r²SCAN+rVV10 run on otherwise hydrogen-terminated Ge(001) 2x1 surface, reaction Cl* + H* → HCl(g) (recombinative desorption) with one atom from each of two neighbouring top atoms that aren't dimerised (GeH-Cl and SnH-H), 2.56 nm² cell (remark: not checked against measurements) finished: reaction energy ΔEr to the isolated products = 0.29 eV, E_rxn, adsorbed final state, no desorption = 0.13 eV, desorption energy E_des (gaseous product) = 0.17 eV